First-principles data

Ga3 In5 O12 (space group P1) was studied in DFT-LDA (remark: doubtful: it includes the strain energy of another functional's geometry), where its In2O3–Ga2O3 mixing energy (Pbcn endmembers as reference) equals 12.83 meV atom⁻¹.